crystal & case & method & Bader charge of the reacting W atom at the transition state [e] & Bader charge of the reacting Hf atom at the transition state [e] & Bader charge of the reacting Cl atom at the transition state [e] \\
\hline
pristine W(110) & reaction HfCl4 → HfCl3* + Cl* at a full inhibitor layer of butanal (bound by butanal → C4H7O* + ½ H2; 4.0 per nm²), less one molecule per cell,, surface cell area 1.48 nm² & r²SCAN+rVV10 & 0.09 & 2.23 & -0.66 \\